First-principles data

La3Pt8Rh (space group R-3m) by r2SCAN meta-GGA -> interband ε2 (0.5 eV) 77, interband ε2 (0.75 eV) 53, interband ε2 (1 eV) 40, interband ε2 (1.25 eV) 33, interband ε2 (1.5 eV) 37, interband ε2 (2 eV) 23
CuIrZn2 (space group Cmmm) by r2SCAN meta-GGA -> interband ε2 (0.5 eV) 27, interband ε2 (0.75 eV) 27, interband ε2 (1 eV) 19, interband ε2 (1.25 eV) 15, interband ε2 (1.5 eV) 14, interband ε2 (2 eV) 13